At the DFT-r2SCAN level, the (001) facet of NiPtGeSi (space group P21/m) (slab: large) shows an adsorption energy of H2O calculated with the r²SCAN functional of -0.41 eV, an adsorption energy of NH3 calculated with the r²SCAN functional of -0.70 eV and an E_ads(H2O) − E_ads(NH3) (r2SCAN) of 0.30 eV.
According to DFT-r2SCAN, BaCuAl (space group P213) has a density of 4.74 g cm⁻³, a crystal binding energy relative to isolated atoms of 3.38 eV per atom and an electronic density of states at the Fermi level N(EF) of 0.229 per eV per atom.
At the r2SCAN+U+rVV10 level, the (110) surface of CuCr2O7 (space group C2/c) shows a surface energy per unit area of 0.36 J/m2.
At the DFT-HSE06 level, Lu3V8PO24 (space group P1) shows a calculated smallest direct gap of 2.58 eV and a density of 5.55 g cm⁻³.
According to DFT-r2SCAN, Ta4Nb4NiBeSi2 (space group P4) has a V/N of 15.7 Å^3/atom.
At the DFT-r2SCAN level, RbKCu2Te2 (space group P-3m1) shows a density of 4.71 g cm⁻³, an energy above the convex hull of competing phases of 7 meV/atom and a crystal binding energy relative to isolated atoms of 3.02 eV per atom.
At the DFT-r2SCAN level, ThAgPO (space group P4/nmm) shows a magnetic moment per atom of 0.00 μB per atom.
At the DFT-HSE06 level, SnSi2O6 (space group C2/c) shows a calculated smallest direct gap of 5.31 eV and a calculated energy gap including spin-orbit interaction of 5.25 eV.
According to optB86b-vdW, SnGeSeS (space group Pmc21) has a V/N of 24.0 Å^3/atom.
At the DFT-HSE06 level, Sr12Be17O29 (space group F-43m) shows a calculated energy band gap of 4.82 eV.
At the DFT-r2SCAN level, Zr3NiSb7 (space group Pnma) shows a shear modulus μ of 56 GPa and a Young's modulus E of 140 GPa.
At the DFT-r2SCAN level, KCu4S3 (space group P4/mmm) shows a formation enthalpy of -0.52 eV per atom.
According to r2SCAN+rVV10, B3C2N5 (space group P3m1) has a bulk modulus K of 214 GPa.
At the DFT-HSE06 level, Ca3Ga3Ge2NbO14 (space group P321) shows a formation enthalpy of -2.41 eV per atom.
According to DFT-r2SCAN, Fe2Zn (space group C2/m) has a maximum on-site magnetic moment of 2.83 μ_B, a net magnetization of 1.68 T, an absolute spin polarisation at the Fermi level of 44 % and an energy of the lowest non-ferromagnetic order relative to the ferromagnetic state of 4.8 meV per magnetic atom.
At the r2SCAN+rVV10 level, CaSc2Se4 (space group R-3m) shows a bulk modulus K of 39 GPa.
According to DFT-r2SCAN, the (210) surface of BaCu2Se2 (space group Pnma) has an E_vac − E_VBM of 4.07 eV.
At the r2SCAN+rVV10 level, Cs2ThO3 (space group C2/m) shows a formation enthalpy of -2.76 eV per atom.
At the DFT-r2SCAN level, W5ReSi12 (space group Cmme) shows a formation enthalpy of -0.29 eV per atom.
According to DFT-r2SCAN, the (112) facet of TiPd4Zn3 (space group I4/mmm) has a work function of 4.36 eV.
At the DFT-r2SCAN level, HfGeSi (space group Cmcm) shows a magnetic moment per atom of 0.00 μB per atom.
According to DFT-r2SCAN, Hf9ZrInGa3C6Sb (space group P3m1) has a shear modulus μ of 97 GPa and a Young's modulus E of 237 GPa.
According to r2SCAN+U, Sr7CrTa4V4O24 (space group P222) has a density of 6.70 g cm⁻³ and an energy above the convex hull of competing phases of 33 meV/atom.
According to G0W0@r2SCAN, Ba4MgTeO8 (space group Cmmm) has a bandgap calculated with G0W0 of 4.57 eV.
At the DFT-r2SCAN level, Ca7Cu8MgN8 (space group I-4m2) shows a density of 4.34 g cm⁻³, an energy above the convex hull of competing phases of 25 meV/atom and a crystal binding energy relative to isolated atoms of 4.19 eV per atom.
According to DFT-r2SCAN, the (11-20) facet of hexagonal OsB has a work function of 4.84 eV.
According to r2SCAN+rVV10, the (11-1) facet of PbCdBr4 (space group P2/c) has a surface energy per unit area of 0.23 J/m2.
At the r2SCAN+rVV10 level, SnTe (space group P63/mmc) shows a bulk modulus K of 46 GPa. Experiment gives SnTe (cubic, Fm-3m) a bulk modulus of 43.5 GPa (300 K).
According to DFT-r2SCAN, the (201) facet of Li4Zn3S5 (space group P-4m2) (remark: may be polar) has a surface energy per unit area of 0.55 J/m2.
According to r2SCAN+rVV10, the (210) surface of Cs2GeCl4 (space group Pnma) has a surface energy per unit area of 0.22 J/m2.
At the DFT-r2SCAN level, Mn9Si2B8 (space group Immm) shows a V/N of 8.8 Å^3/atom.
At the r2SCAN+rVV10 level, AgHf3Te6 (space group P-31m) shows a magnetic moment per atom of 0.00 μB per atom.